We ran GGA-PBE on MgSb2O6 (Cmmm) (remark: without LO-TO splitting) and found that its ω<sub>max</sub>(Γ) is 749 cm⁻¹.

We ran DFT-LDA on hexagonal close-packed aluminium (remark: without LO-TO splitting) and found that its ω<sub>max</sub>(Γ) is 328 cm⁻¹.